First-principles data

Formula	Case	Theory	Mean density of states in a window of roughly ±0.4 eV centred on EF [states/eV per atom]
Cr3Si-type Nb₃Si	Cr replacing Si (CrSi), 1 in 8	hybrid DFT (HSE06)	0.768